Relaxed structures from a DFT study of the gas-phase insertion Ti(CH3)Cl3 + SiF2 → Ti(SiF2CH3)Cl3

They can include metastable forms and fragments. Learned potentials proposed many of the starting structures.

A free molecule (1 C, 3 Cl, 2 F, 3 H, 1 Si and 1 Ti atoms, singlet), relaxed in ωB97X-D3(BJ):
11
pbc="F F F"
Ti 0.791 0.914 1.648
C -0.13 -1.232 -1.19
H -0.236 -2.074 -0.49
H 0.913 -1.188 -1.535
H -0.785 -1.408 -2.059
Si -0.599 0.35 -0.363
F -0.479 1.56 -1.401
F -2.129 0.288 0.096
Cl 0.227 -0.908 2.686
Cl -0.211 2.779 2.102
Cl 2.638 0.92 0.505
